First-principles data

| compound | case | theory | remark | result |
|---|---|---|---|---|
| a 4-atom Sn cluster on bare tetragonal W2N(001), of the β-Mo2N type | lowest form found, unreacted with the surface | r2SCAN+rVV10 | this method missed its lab check; the program warned about an electronic state; the slab's magnetism may be an artefact; the surface is metastable, as it has a lower form | adatom detachment energy (one atom, final state an isolated adatom) -0.20 eV |
| adsorbed indium cluster of 6 atoms on single-layer MoS2 | most favorable adsorption geometry found, cluster unreacted with the surface | r2SCAN+rVV10 | this method missed its lab check; a larger cell may hold a lower, longer shape; the program warned about an electronic state | adatom detachment energy (one atom, final state an isolated adatom) 0.87 eV |
| cluster of 6 Al atoms on the clean Ta termination of θ-TaN(0001) | most favorable adsorption geometry found, cluster unreacted with the surface | GGA-PBEsol | the same calculation in r2SCAN+rVV10 missed its lab check; a larger cell may hold a lower, longer shape | adatom detachment energy (one atom, final state an isolated adatom) 1.11 eV; fragmentation energy into adsorbed clusters of 4 and 2 atoms 1.87 eV |
| Ni_4 on α-cristobalite SiO2(101) with 4.9 F/nm² | most favorable adsorption geometry found, cluster unreacted with the surface | r2SCAN+rVV10 | this method missed its lab check; an atom lies within the surface; includes the cost of raising sunken adatoms to the surface; rests on an intact structure that is metastable against reacting with the surface | adatom detachment energy (one atom, final state an isolated adatom) 2.18 eV |
| a 4-atom Fe cluster on bare TiN(111), ending in Ti | lowest form found, unreacted with the surface | RPBE | the same calculation in r2SCAN+rVV10 missed its lab check; the program warned about an electronic state; the slab's magnetism may be an artefact; its magnetic state differs between methods | adatom detachment energy (one atom, final state an isolated adatom) 0.36 eV |
| Ta_4 on unpassivated Si(100) p(2×2) (buckled-dimer reconstruction) | most favorable adsorption geometry found, cluster unreacted with the surface | GGA-PBEsol | the same calculation in r2SCAN+rVV10 missed its lab check; may include a change of the surface itself; an atom lies within the surface; rests on an intact structure that is metastable against reacting with the surface; the flat form isn't level | adatom detachment energy (one atom, final state an isolated adatom) 1.54 eV |
| Rh4 cluster adsorbed on clean alpha-MoO3(010) | most favorable adsorption geometry found, cluster unreacted with the surface | r2SCAN+rVV10 | this method missed its lab check; may include a change of the surface itself; an atom lies within the surface | adatom detachment energy (one atom, final state an isolated adatom) 0.76 eV |
| Zn3 cluster adsorbed on clean alpha-Al2O3(0001) | most favorable adsorption geometry found, cluster unreacted with the surface | r2SCAN+rVV10 | this method missed its lab check; may include a change of the surface itself; the flat form isn't level | adatom detachment energy (one atom, final state an isolated adatom) 0.56 eV |
| a 6-atom In cluster on bare ZrN(100) | lowest form found, unreacted with the surface | r2SCAN+rVV10 | this method missed its lab check; the program warned about an electronic state | adatom detachment energy (one atom, final state an isolated adatom) 0.28 eV |
| Rh5 cluster on Ir(111) | most favorable adsorption geometry found, cluster unreacted with the surface | r2SCAN+rVV10 | this method missed its lab check; a larger cell may hold a lower, longer shape; its magnetic state differs between methods | adatom detachment energy (one atom, final state an isolated adatom) 0.96 eV |
| Co4 cluster adsorbed on clean RuO2(110) | most favorable adsorption geometry found, cluster unreacted with the surface | r2SCAN+rVV10 | this method missed its lab check; rests on an intact structure that is metastable against reacting with the surface; the slab's magnetism may be an artefact | adatom detachment energy (one atom, final state an isolated adatom) 0.94 eV; fragmentation energy into adsorbed clusters of 2 and 2 atoms 1.32 eV |
| 4-atom rhodium cluster supported on β-Si3N4(10-10) bearing 4.5 NH2 and 4.5 NH per square nanometre | most favorable adsorption geometry found, cluster unreacted with the surface | r2SCAN+rVV10 | this method missed its lab check; an atom lies within the surface; may include a change of the surface itself; the program warned about an electronic state | adatom detachment energy (one atom, final state an isolated adatom) 2.33 eV |
| 6-atom Cu cluster on bare CoSi2(111), ending in a Si-Co-Si trilayer | most favorable adsorption geometry found, cluster unreacted with the surface | RPBE | the same calculation in r2SCAN+rVV10 missed its lab check; a larger cell may hold a lower, longer shape | adatom detachment energy (one atom, final state an isolated adatom) -0.35 eV |